Computed values

Compound	Symmetry	System	Functional	Remark	Result	expt.
MgZnO2	Pmn21	-1.5% uniaxial strain along [001]	DFT (PBE)	-	elastic strain energy 1.052 meV/atom; applied uniaxial stress (σ > 0 for tension) -1.710 GPa	-
HfZrS2Se2	Pm	+2.4% uniaxial strain along [010]	DFT-LDA	-	V/N 22.2 A^3/atom	-
ThFe2	Fd-3m	spins alternating (001) planes	DFT (PBEsol)	-	total magnetic moment per atom 0.00 μB per atom	-
Li4GaBSb2	R-3m	-	PET-MAD-S 1.6 (machine-learned potential)	-	V/N 17.2 A^3/atom	-
NbTiCSi	P4/mmm	at 1.5 GPa	DFT (PBE)	-	calculated energy gap 0.00 eV	-
TiPdSi2	Pmn21	-1.5% biaxial strain in the (001) plane	DFT (PBE)	-	d_max from Ti to its first coordination shell 3.365 angstrom; (001) out-of-plane strain 1.315 %	-
Ge5Sn	I-4m2	-0.75% uniaxial strain along [001]	DFT-LDA	-	V/N 24.4 A^3/atom	-
karrooite (magnesium dititanate)	Cmcm	-	GFN1-xTB (tight binding)	-	calculated energy gap 1.81 eV	band gap 3.6 eV (298 K)
TiSi (titanium monosilicide)	Fm-3m	-	DFT (PBE)	-	density of electronic states g(E) within roughly 0.2 eV on either side of the Fermi level 0.304 states/eV per atom; mean Fermi velocity ⟨v_F⟩ 3.407 10⁵ m/s	-
MgCdZn2S4	Pm	-	DFT (PBE)	-	hole conductivity effective mass (directional harmonic mean) 0.485 m_0	-
zinc-blende aluminum antimonide	-	-1.5% uniaxial strain along [001]	GW (G0W0 from PBE)	-	calculated energy gap 1.55 eV	unstrained AlSb (F-43m): band gap 1.63 eV (300 K)
RuCo3PtSi10	Imm2	-	MACE-MPA-0 (machine-learned potential)	-	enthalpy of formation -0.44 eV per atom	-
Ga2SeS	P-6m2	+2% uniaxial strain along [1-100], other dimensions held	GLLB-SC	-	hole conductivity effective mass (directional harmonic mean) 0.358 m_0	-
MgCd2Zn3O6	Cm	-	DFT (PBEsol)	-	calculated energy gap 0.42 eV	-
zinc-blende gallium arsenide	F-43m	-	PBE0@PBE	-	calculated direct band gap 1.794 eV	band gap 1.42 eV (zincblende, 298 K)
TiMoS2Te2	P3m1	-	r2SCAN+D3(BJ)	-	calculated energy gap 0.00 eV	-
cubic lead titanate	Pm-3m	-	RPBE	-	hole conductivity effective mass (directional harmonic mean) 0.466 m_0	-
CsKClI	R3m	+3.38% shear strain between [1-100] and [0001]	DFT (PBE)	-	static relative permittivity 6.4	-
ScGaAl2N4	P3m1	-	SevenNet-0 (machine-learned potential)	-	B_0 177 GPa	-
Sn5Ge5Si6	Cm	+0.75% biaxial strain in the (001) plane	DFT (PBEsol)	-	V/N 25.3 A^3/atom	-
SiSn	R-3m	-	GFN1-xTB (tight binding)	without LO-TO splitting	highest Γ-point phonon frequency 482 cm^-1	-
Al4C2Ge	R3m	-	rev-vdW-DF2	-	enthalpy of formation 0.08 eV per atom	-
AsCuS2	P3m1	-	WC	-	elastic tensor component C13 67.70 GPa; elastic tensor component C33 148.8 GPa; elastic tensor component C44 26.38 GPa; Poisson's ratio from the Hill-averaged bulk and shear moduli 0.338; longitudinal sound velocity v_l (polycrystalline) 5.393 km/s; transverse sound velocity v_t of the polycrystalline aggregate 2.665 km/s	-
MgZn3O4	R-3m	-	SevenNet-l3i5 (machine-learned potential)	-	enthalpy of formation -1.65 eV per atom	-
MgMn2Cu13Sn11	C2	-	DFT (PBE)	-	enthalpy of formation 0.00 eV per atom	-
IrCo3Si4	Pm	-	MACE-MPA-0 (machine-learned potential)	-	lowest optical phonon frequency at Γ (imaginary shown as negative) 115.0 cm^-1	-
InGaAs2	P3m1	-0.8% biaxial strain in the (0001) plane	DFT (PBEsol)	-	elastic strain energy 1.346 meV/atom; direction-averaged in-plane stress σ_ip (positive for tension) -1.073 GPa	-
1T-hafnium diselenide	-	-0.5% biaxial strain in the (0001) plane	CHGNet 0.3.0+D3(BJ) (machine-learned potential)	-	lowest optical phonon frequency at Γ (imaginary shown as negative) 86.02 cm^-1	-
Hf3V2Te10	P-3m1	-	PBE+D3(BJ)	-	cell parameter a 3.779 angstrom; unit cell dimension c 32.02 angstrom; theoretical density 8.024 g cm⁻³; average nearest-neighbour interatomic distance 2.798 angstrom	-
In2AsSb	P-4m2	-	PBE+D3	-	enthalpy of formation -0.17 eV per atom	-
PbZnSSe	P3m1	-0.75% uniaxial strain along [1-100]	MACE-MPA-0+D3(BJ) (machine-learned potential)	-	elastic strain energy 0.161 meV/atom; applied uniaxial stress (σ > 0 for tension) -0.276 GPa	-
LuYOsMg	F-43m	-0.8% uniaxial strain along [110]	DFT (PBEsol)	-	theoretical density 9.637 g cm⁻³; average nearest-neighbour interatomic distance 2.978 angstrom; shortest Os–neighbor distance in the first coordination shell 2.975 angstrom; d_max from Os to its first coordination shell 3.008 angstrom; avg. transverse strain ε_T 0.297 %	-